Crystal; Space group; System; Theory; Work function φ [eV]
CaPd2Au4 (101) surface; I4/mmm, no. 139; 8.4 Å thick film; r2SCAN+SOC; 4.96